{"formula": "Mg₂Pd₄Sn₃", "sg": "C2/m", "xc": "DFT-HSE06", "remark": "doubtful: it includes the strain energy of another functional's geometry", "enthalpy of formation [eV/atom]": -0.75}
{"formula": "K3ScH6", "sg": "C2/m", "xc": "DFT-HSE06", "enthalpy of formation [eV/atom]": -0.34}
{"formula": "Y4Mn3Re3Ni2Si8", "sg": "I-42m", "xc": "DFT-r2SCAN", "enthalpy of formation [eV/atom]": -0.67}
{"formula": "Hf3PtS8", "sg": "P2/m", "xc": "DFT (LDA)", "remark": "doubtful: it includes the strain energy of another functional's geometry", "enthalpy of formation [eV/atom]": -1.36}
{"formula": "CuHg₂GaS₄", "sg": "I4̄", "xc": "SevenNet-0 (machine-learned potential)", "enthalpy of formation [eV/atom]": -0.36}
{"formula": "Ni₈SiGe₇", "sg": "R3", "xc": "DFT-PBEsol", "enthalpy of formation [eV/atom]": -0.27}
{"formula": "K₂PtI₃Br", "sg": "Amm2", "xc": "DFT (LDA)", "remark": "doubtful: it includes the strain energy of another functional's geometry", "enthalpy of formation [eV/atom]": -1.21}
{"formula": "CaAgGe₂", "sg": "Pnma", "xc": "DFT-HSE06", "remark": "doubtful: it includes the strain energy of another functional's geometry", "enthalpy of formation [eV/atom]": -0.35}